Calculations on Sc$_4$Se$_3$Te$_3$ in Cm with PBE+D3(BJ) yield a d$_{avg}$ (Sc site to first-shell neighbours) of 2.819 Å.